{"compound": "Na₂Ni₃O₅", "space_group": "C2/m, no. 12", "method": "r²SCAN+U", "remark": "the magnetic order is undecided", "net magnetization [Bohr magnetons per atom]": 0.20}
{"compound": "Sr₂SiTe₂S₂", "space_group": "P2₁/m, no. 11", "method": "r²SCAN+rVV10", "net magnetization [Bohr magnetons per atom]": 0.00}
{"compound": "Y₃GeS₂", "space_group": "P-3m1, no. 164", "method": "r²SCAN+rVV10", "net magnetization [Bohr magnetons per atom]": 0.00}
{"compound": "Ba7CaW16O48(TeO3)8", "space_group": "Cm", "method": "r²SCAN", "net magnetization [Bohr magnetons per atom]": 0.00}
{"compound": "Hf₂AuSb₃", "space_group": "P-4m2, no. 115", "method": "r²SCAN", "net magnetization [Bohr magnetons per atom]": 0.00}
{"compound": "Pr₂Al₂Ge", "space_group": "Cmcm, no. 63", "method": "r²SCAN", "remark": "4f moments left out; the magnetic order is undecided", "net magnetization [Bohr magnetons per atom]": 0.10}
{"compound": "BaFe₄O₇", "space_group": "P6₃/m, no. 176", "method": "r²SCAN", "net magnetization [Bohr magnetons per atom]": 0.00}
{"compound": "Cs₂PtC₂H", "space_group": "Imm2, no. 44", "method": "r²SCAN", "net magnetization [Bohr magnetons per atom]": 0.00}
{"compound": "LiCdBO3", "space_group": "P-1", "method": "HSE06+D3", "net magnetization [Bohr magnetons per atom]": 0.00}
{"compound": "Sb₃AsTe₆", "space_group": "Pmc2₁, no. 26", "method": "r²SCAN+rVV10", "net magnetization [Bohr magnetons per atom]": 0.00}
{"compound": "NaIr₂O₆", "space_group": "P-31m, no. 162", "method": "r²SCAN", "net magnetization [Bohr magnetons per atom]": 0.00}
{"compound": "Sr₂InN", "space_group": "Cmcm, no. 63", "method": "r²SCAN", "net magnetization [Bohr magnetons per atom]": 0.00}
{"compound": "CsScW₂O₈", "space_group": "P-3m1, no. 164", "method": "r²SCAN", "net magnetization [Bohr magnetons per atom]": 0.00}
{"compound": "Y₂(CN₂)₃", "space_group": "R-3c, no. 167", "method": "r²SCAN", "net magnetization [Bohr magnetons per atom]": 0.00}
{"compound": "Y3InO6", "space_group": "P1", "method": "r²SCAN", "net magnetization [Bohr magnetons per atom]": 0.00}
{"compound": "K₃ReN₃", "space_group": "P2₁/c, no. 14", "method": "r²SCAN", "net magnetization [Bohr magnetons per atom]": 0.00}